DFT results

formula; symmetry; system; method; remark; result; experimental value
TaNbO5; I4mm; -; HSE06@PBE; -; calculated lowest direct bandgap 3.145 eV; -
NaAgH2O2; Pm, monoclinic; -; PBE; doubtful: it includes the strain energy of another functional's geometry; enthalpy of formation -0.82 eV per atom; -
Zn2HfSiO6; P21/c, monoclinic; -; PBEsol; -; electron effective mass m* 0.34 m_0; -
AlB3Sb4; Pmm2, orthorhombic; -; r²SCAN+D3(BJ); -; "mass per unit volume 4.471 g cm⁻³; average nearest-neighbor distance ⟨dNN⟩ 2.208 Å; unit-cell parameter a 3.858 Å; b-axis length 7.685 Å; cell parameter along the c axis 6.846 Å; average first-shell bond length around the Sb site 2.208 Å"; -
Nb2Mo2SSe7; P3m1, trigonal; -; GFN1-xTB (tight binding); -; mean atomic volume 18.4 A^3/atom; -
NaLi2Sb; Fm-3m; -; MACE-MPA-0 (machine-learned potential); -; lowest zone-center optical phonon frequency (negative if imaginary) 128.5 cm^-1; -
CaTiO3; P4mm, tetragonal; on the lattice of PbTiO3; GW (G0W0@PBE); -; calculated lowest direct bandgap 4.689 eV; unstrained CaTiO3 (orthorhombic perovskite, Pnma): smallest direct gap 3.5 eV (Gamma-Gamma, approximate)
InGa3Se4; P3m1, trigonal; -; LDA; -; mean atomic volume 24.5 A^3/atom; -
AlB2N3; Cm; -1.2% biaxial strain in the (001) plane; HSE06@PBE; -; calculated bandgap 4.46 eV; -
C; Fd-3m; -0.75% biaxial strain in the (111) plane; non-SCC DFTB (tight binding); -; calculated lowest direct bandgap 7.691 eV; unstrained C (diamond, Fd-3m): smallest direct gap 7.3 eV (298 K)
Zn2SeS; P3m1, trigonal; +2% uniaxial strain along [11-20]; Stillinger-Weber (force field); -; "E_strained − E_unstrained 2.248 meV per atom; uniaxial stress (tension positive) 1.708 GPa"; -
NbW2MoSe8; Imm2, orthorhombic; +1.5% biaxial strain in the (010) plane; PBE+D3(BJ); -; "E_strained − E_unstrained 5.684 meV per atom; average of the two in-plane principal stresses (tension taken as positive) 3.086 GPa"; -
Mg3ZnO4; Pm-3m, cubic; +0.5% uniaxial strain along [110]; GW (G0W0@PBE); -; calculated bandgap 4.19 eV; -
D023 HfAl3; -; +2% uniaxial strain along [001]; r2SCAN; -; calculated bandgap 0.00 eV; unstrained HfAl3 (I4/mmm): band gap 0 eV (metallic, no gap)
Ti3Ta3Al2C4; P-3m1, trigonal; -; LDA; doubtful: it includes the strain energy of another functional's geometry; enthalpy of formation -0.78 eV per atom; -
HfMoN; P3m1; -; PW91; -; "electronic density of states near the Fermi level (within about 0.2 eV) 0.306 states/eV per atom; average Fermi velocity 5.774 10⁵ m/s"; -